First-principles data

Formula; System; Theory; Result
Si occupying the Al sublattice at the Σ9 (221)[1-10] symmetric tilt boundary of CsCl-structured RuAl; 3.75 solute atoms per nm²; DFT-r2SCAN; "shortest Si-Ru distance 2.26 Å; shortest Si-Al distance 2.74 Å; Bader charge of the Si solute 0.71 e; expansion normal to the boundary, relative to the clean one -0.04 Å"
Si at the (10-13)[1-210] symmetric tilt grain boundary in hcp Ru; substituting for Ru, 4.5 solute atoms per nm²; DFT-r2SCAN; "shortest Si-Ru distance 2.43 Å; shortest Si-Si distance 2.70 Å; Bader charge of the Si solute 0.44 e; expansion normal to the boundary, relative to the clean one -0.08 Å"